Simulation summary

When a surface Zr atom (bonded to 6 O, and to Cl of the adsorbate; 1.3 Å below the adsorbate-free surface's top heavy atom) beside reacted HCl (split into Cl (on Zr) and H (on O)) on bare m-ZrO2(-111) surface (areal coverage of 0.75 per square nanometer) is calculated with r²SCAN ΔSCF on r²SCAN+rVV10 geometries (remark: its lab check passed, but had no case like this; other products may be lower; less sure for a transition metal in a compound), the zirconium 3d5/2 core-electron binding energy shift (ΔCEBE) from the same level in the substrate is 0.07 eV, the initial-state component of the Zr 3d5/2 binding energy shift with respect to the substrate line is 0.04 eV and the final-state component of the Zr 3d5/2 CLS (referenced to the substrate line) is 0.03 eV.
When Si-Si bond cleavage by aqueous HF2⁻ at SiH2-SiH2 in the SiH2(SiH2)4 ring cluster model of amorphous silicon (extra explicit waters: 3, etchant: 1 M, mechanism: associative) is calculated with r²SCAN-D4/SMD//B3LYP-D4 (remark: this method missed its lab check; the change with temperature is unreliable; rough, as its top isn't a saddle), the common logarithm of the transition-state theory (TST) rate per bond per second in 1 molar etchant at 80 °C is -0.8.
We ran DFT (r2SCAN) on C on Al's site next to Ca on Al's site in α-Al2O3 (R-3c) (charge -2, C1 symmetry, local vibrational mode: the highest of 2, mainly a stretch of O-C) (remark: its lab check passed, but had no case like this) and found that its ¹²C→¹³C isotope shift of the harmonic frequency for the defect's C atom is -29.4 1/cm and its Δω_harm (¹⁶O → ¹⁸O at an O site 1.31 Å from the defect C) is -25.3 1/cm.
When interstitial F in amorphous In-Ga-Zn oxide (In:Ga:Zn = 5:1:3) (at a site where it rests at charge -1 as a fluoride ion, with F bonded to Zn at 2.02 Å, In at 2.33 Å, In at 2.38 Å, Fermi level at the conduction band minimum, against ½F2) is calculated with hybrid DFT (HSE06) (remark: a learned potential made the glass; not checked against measurements; one site in one model), the defect formation energy E^f[X^q] for q = -1 is -2.84 eV.
We ran DD-PBE0 on H interstitial in amorphous In-Ga-O (In:Ga = 1:5) (structure 1, 180 atoms per cell) (remark: a learned potential made the glass; not checked against measurements) and found that its charge transition level ε(+1/-1) below the CBM using the lowest-energy site of each charge state (-1 state restricted to the hydride) is 0.00 eV and its defect level +1/-1 below E_C (positive = below the CBM), with each charge state at its minimum-energy site is 0.08 eV.
When CH3C(C)O_ads on molybdenum (110) is calculated with r²SCAN+rVV10//rev-vdW-DF2 (remark: the same calculation in rev-vdW-DF2 missed its lab check), the ΔE_form with CH4, H2O and H2 gases as the energy reference is 1.91 eV.
We ran DFT (r2SCAN) on an O atom (bonded to 1 In, 1 Ga and 1 Zn; to 1 In, 1 Ga and 2 Zn without the defect; 3.66 Å from the defect) at interstitial H (charge -1; as a hydroxyl; nearest metals Zn at 2.3 Å, Zn at 2.4 Å, Ga at 2.7 Å, Zn at 2.7 Å and Ga at 2.7 Å) in a-InGaZnO (In:Ga:Zn = 2:2:1) (remark: such values missed their lab check; a learned potential made the glass; the structure isn't a minimum in HSE06; metals trap two of the electrons, and in HSE06 such forms are almost never as stable as charge +1) and found that its oxygen-17 quadrupolar coupling C_Q is 5.94 MHz and its asymmetry parameter η of the electric field gradient tensor is 0.18.
When the reaction HfCp(NMe2)3 → Hf(C5H5)(NMe2)2* + NMe2* (HfCp(NMe2)3 = (cyclopentadienyl)tris(dimethylamido)hafnium) at a full inhibitor layer of butyl(dimethylamino)dimethylsilane (bound by SiMe2(nBu)(NMe2) → SiC8H20N* + ½ H2; 1.3 per nm²) on Cu (111), bare (lateral cell area 1.48 nm², under 10 Pa of gas) is calculated with transition-state theory on optB88-vdW//r²SCAN+rVV10 (remark: not checked against measurements; the inhibitors move aside, over an unknown barrier; the product can fall back, so it assumes a further step that takes 1 s; with estimated vibrations), the log10(r_net / s⁻¹) per site at 150 °C, competing reactions neglected is -23.9, the log10(r_net / s⁻¹) per site at 250 °C, competing reactions neglected is -22.6 and the log10(r_net / s⁻¹) per site at 350 °C, competing reactions neglected is -21.8.
We ran DFT (r2SCAN) on the C-C pair (C_Si–C_Si) in beta-silicon nitride (P63/m, no. 176) (charge -4, C1 but nearly Cs symmetry, local vibrational mode: the 5th highest of 5 found about its light atoms, in a phonon gap) (remark: the structure may be metastable in r2SCAN; further local modes may be missing; may lie within the host's longitudinal optical band) and found that its mode kinetic energy fraction on the 3rd-largest contributor of 3 nearby Si atoms is 0.06.
When NH2* + O* -> NH* + OH* on Al/Ni-terminated NiAl (110) is calculated with r²SCAN+rVV10//rev-vdW-DF2 (remark: the same calculation in rev-vdW-DF2 missed its lab check; a lower minimum lies just before the saddle), the activation energy relative to the separately adsorbed reactants is 1.00 eV.
We ran scalar-relativistic r²SCAN on an isolated system of one neutral platinum atom and one neutral mercury atom (lowest electronic state found, classical scattering, repulsive part of the potential, vs. center-of-mass energy) (remark: not checked against measurements) and found that its MTCS at 100 eV is 5.95 Å², its MTCS at 300 eV is 3.97 Å², its MTCS at 1000 eV is 2.34 Å² and its MTCS at 3000 eV is 1.36 Å².
When the gas-phase reaction ClF3 → ClF2 + F is calculated with CCSD(T)//PBE0-D3(BJ) (remark: not checked against measurements), the DH_298 (bond dissociation enthalpy) is 190.1 kJ/mol.
When a Zn atom (bonded to 5 O; 3.22 Å from the defect) at an O vacancy holding two H (charge +2; as one H on metal and a hydroxyl; the missing O was bonded to 2 In and 2 Zn; nearest metals Zn at 1.8 Å, In at 2.1 Å, In at 2.4 Å, Zn at 3.0 Å and Ga at 3.4 Å) in a-InGaZnO (In:Ga:Zn = 1:1:2) is calculated with DFT (r2SCAN) (remark: not checked against measurements; a learned potential made the glass; without the cell's charged background, about 0.2 eV higher per unit of positive charge; with the core hole its sign may differ), the ΔE_B(Zn 1s, initial state) with respect to the pristine-film Zn average is 0.17 eV and the initial-state Zn 1s core-level binding energy shift relative to the same atom in the defect-free structure is -0.01 eV.
When gaseous CH2FCHF2 (name: 1,1,2-trifluoroethane) is calculated with r²SCAN-D4//ωB97X-D3(BJ) (remark: this method's mean absolute error is over its lab check's limit), the vertical IP is 11.93 eV.
When GaN:Ge (P6₃mc) with [Ge] = 9.2×10²⁰ cm⁻³ (2.08% of Ga sites) (neutral dopants in a periodic supercell, undoped r2SCAN lattice parameters, without SOC) is calculated with TASK on r²SCAN geometries (remark: not checked against measurements), the band velocity at the Fermi surface normalized to the undoped band's (corrected for the dopant array's band folding) is 1, the spectral weight of the unfolded band at the Fermi surface is 97 %, the projection of the band onto Ge atoms at the Fermi surface is 2.4 % and the projected weight of the undoped band on the atom to be replaced, at the Fermi surface is 0.8 %.
We ran DFT (r2SCAN) on Ce at a substitutional site in carbon (C) (Fd-3m, no. 227) (net charge +2 e) and found that its d(Ce–C) to the closest C atom is 1.86 Å, its spring constant for stretching between cerium and the closest carbon atom is 28.5 eV/Å², its d(Ce–C) for the 2nd–4th nearest C atoms is 2.02 Å and its k_stretch(Ce–C) for the 2nd–4th closest C atoms to Ce is 21.9 eV/Å².